Simulation summary

Within HSE06 on r²SCAN geometries, an O atom (neighbours Ga at 1.82 Å (which has 3 O), Ga at 1.85 Å (4 O), Zn at 1.97 Å (4 O); 2.85 Å from the defect) at an O vacancy (charge +1; the missing O was bonded to 1 In, 1 Ga and 1 Zn; nearest metals Ga at 1.7 Å, Zn at 2.1 Å, In at 2.4 Å, Zn at 3.0 Å and Ga at 3.5 Å) in InGaZnO4 with an amorphous structure (remark: a learned potential made the glass; this form is never the stable one in HSE06) is found to have a spin-up minus spin-down s-electron count in the atomic PAW sphere of 0.005 electrons and a n_p↑ − n_p↓ within the atomic PAW sphere of 0.045 electrons.